formula & symmetry & system & theory & remark & result \\
\hline
Cd7HgS7Se & Cm & - & RS-DDH & - & calculated max. energy gap near E$_F$ 1.994 eV; calculated ε(lowest unoccupied) − ε(highest occupied) 1.994 eV \\
monoclinic LaAs$_2$ (lanthanum diarsenide) & No. 14 & (001) surface plane, 10.2 Å thick & HISS+SOC & - & EA 3.07 eV \\
monoclinic Ca$_8$Mg$_2$Rh & No. 12 & (001) surface plane, 6.7 Å thick & r2SCAN-L & doubtful: it includes the strain energy of another functional's geometry & E$_{surf}$ 0.50 J/m2 \\
tetragonal Hf$_2$TiO$_6$ & No. 136 & (001) surface plane, 4.7 Å thick & hybrid DFT (HSE06) & - & VBM depth below vacuum 5.05 eV \\
Ir8Cu & I4/mmm & (110) surface, 17.2 Å film & hybrid DFT (HSE06) & - & electronic density of states near the Fermi level (within about 0.2 eV) 0.773 states/eV per atom \\
tetragonal CuIn & No. 87 & (100) surface plane, 4.7 Å thick & hybrid DFT (HSE06) & - & work function Φ 4.16 eV \\
La2Mn2CGe2 & C2/m & (010) surface, 8.2 Å film & DFT (PBEsol) & - & net magnetic moment μ 0.45 μ_B/atom \\
rock salt niobium carbide & - & magnesium replacing niobium, 1 in every 16 substituted & DFT (r2SCAN) & doubtful & ΔE$_{sub}$ 1.93 eV \\
Nb5Pd2 & I4/mmm & neutral Pd-on-Nb antisite (next to 9 Nb and 5 Pd), 35-atom cell & DFT (r2SCAN) & - & electronic density of states near the Fermi level (within about 0.4 eV) 0.898 states/eV per atom \\
triclinic RbCl$_3$ & No. 2 & (100) surface plane, 5.5 Å thick & DFT (PBEsol) & - & VBM depth below vacuum 6.89 eV \\
tetragonal ordered Ga$_{0.2}$Al$_{0.8}$N & No. 87 & (110) surface plane, 18.3 Å thick & DFT (PBEsol) & - & VBM depth below vacuum 5.16 eV \\
orthorhombic SrCa$_2$PdAl$_3$Ge$_2$ & No. 38 & - & DFT (PBEsol) & - & ΔE$_f$ -0.63 eV per atom \\